When trigonal Cs₃BiSbBr₉ in P3m1, No. 156 is calculated with PBE, the formation energy is -1.34 eV per atom.
When monoclinic ordered Al₀.₅Ga₁.₅NP in Pm, No. 6 is calculated with SCAN (remark: doubtful: it includes the strain energy of another functional's geometry), the formation energy is -0.49 eV per atom.
We ran r2SCAN on rhombohedral Ti₂CN in R3̄m, No. 166 (remark: doubtful: it includes the strain energy of another functional's geometry) and found that its formation energy is -1.51 eV per atom.
We ran PBEsol on monoclinic Au₂Ni₃Sn₂ in C2/m, No. 12 (remark: doubtful: it includes the strain energy of another functional's geometry) and found that its formation energy is -0.03 eV per atom.
We ran r2SCAN+rVV10 on monoclinic Hf₂ZrSTe₅ in Cm, No. 8 (remark: doubtful: it includes the strain energy of another functional's geometry) and found that its formation energy is -1.14 eV per atom.
When cubic nickel(II) sulfide (NiS) in Fm3̄m, No. 225 is calculated with PET-OMat-S (machine-learned potential), the formation energy is -0.20 eV per atom. Experiment gives NiS (millerite, R3m) a formation enthalpy of -84.9 kJ/mol (298 K).
We ran rVV10+SOC on a sheet of TiPtSe2Te2 in P3m1 (1 layer) (remark: doubtful: it includes the strain energy of another functional's geometry) and found that its formation energy is -0.46 eV per atom.
When monoclinic BiSbTe₃ in C2/m, No. 12 is calculated with PBE+D3, the formation energy is -0.20 eV per atom.